crystal, case, method, remark, result
"loss of one H atom from adsorbed CH2NH to the W(110) surface, leaving CH2N* and H*", -, rev-vdW-DF2, not checked against measurements, reaction energy (each species adsorbed separately) -0.61 eV
"monoclinic ZrO2(-111), hydroxylated (4.5 bridging OH per nm²)", "reaction O-H* + MoOF4 → O-MoOF3* + HF, slab cell with a surface area of 1.33 nm²", HSE06-D3(BJ)//r2SCAN+rVV10, not checked against measurements; other bonds change too, reaction energy (from the separated reactants to the separated products) -2.52 eV; desorption energy of the gaseous product 0.82 eV
H* + MoCl2* → HCl* + MoCl* on Si-terminated Mo3Si(110), -, rev-vdW-DF2, this method puts whole depositions too far uphill, reaction energy (each species adsorbed separately) 1.08 eV
"SiCl2F_ad → SiClF_ad + Cl_ad on δ-Ni2Si (100) (Ni-terminated, axes b < a < c)", -, rev-vdW-DF2, not checked against measurements, reaction energy (each species adsorbed separately) -0.17 eV